{"compound": "NbAu₂", "space_group": "P6/mmm, no. 191", "system": "Sc incorporated on the Nb sublattice, 1 out of 9", "method": "r2SCAN meta-GGA", "near-Fermi-level density of states (DOS, window half-width ≈ 0.4 eV) [states/eV per atom]": 0.324}
{"compound": "W₂Ir₅Pt", "space_group": "Amm2, no. 38", "system": "Rh incorporated on the Ir sublattice (site 2 of 3), 1 out of 20", "method": "DFT (PBEsol)", "near-Fermi-level density of states (DOS, window half-width ≈ 0.4 eV) [states/eV per atom]": 0.660}
{"compound": "In₃Te", "space_group": "Pnma, no. 62", "system": "(001)-oriented surface, 12.9-Å-thick slab", "method": "BEEF-vdW", "remark": "doubtful: it includes the strain energy of another functional's geometry", "specific surface energy [J/m2]": 0.25}
{"compound": "SbFeO₂F₂", "space_group": "C2/c, no. 15", "method": "optPBE-vdW", "highest spin moment of any atom [Bohr magnetons]": 3.956}
{"compound": "L12 VCo₃", "system": "(111)-oriented surface, 8.0-Å-thick slab", "method": "DFT (PBEsol)", "remark": "doubtful", "specific surface energy [J/m2]": 3.02}
{"compound": "Cd₃Zn₃S₄Te₂", "space_group": "P3m1, no. 156", "method": "EV93", "calculated largest gap near E_F [eV]": 1.021, "calculated occupied-unoccupied gap [eV]": 1.021}
{"compound": "TaVPd₁₀", "space_group": "C2/m, no. 12", "method": "DFT (PBEsol)", "enthalpy of formation [eV atom⁻¹]": -0.32}
{"compound": "SbSeCl", "space_group": "P2₁/m, no. 11", "system": "neutral antisite Se on the Cl sublattice, 24-atom host supercell", "method": "HSE06+D3(BJ)", "calculated largest gap near E_F [eV]": 1.268, "calculated occupied-unoccupied gap [eV]": 0.000}
{"compound": "CaAg₂GeSi", "space_group": "I4mm, no. 107", "system": "(100)-oriented surface, 6.4-Å-thick slab", "method": "HSE03", "calculated electronic band gap [eV]": 0.00}
{"compound": "Cs3PSe3", "space_group": "R3m", "method": "SCAN+rVV10", "calculated electronic band gap [eV]": 2.33}
{"compound": "Ru₃Pd₄", "space_group": "C2/m, no. 12", "method": "PET-MAD-S 1.6 (machine-learned potential)", "Debye temperature Θ_D from the average sound velocity [K]": 367.4}
{"compound": "Sr₂IrCoSi₂", "space_group": "P-4m2, no. 115", "system": "Fe incorporated on the Ir sublattice, 1 out of 4", "method": "DFT (PBEsol)", "near-Fermi-level density of states (DOS, window half-width ≈ 0.4 eV) [states/eV per atom]": 0.584}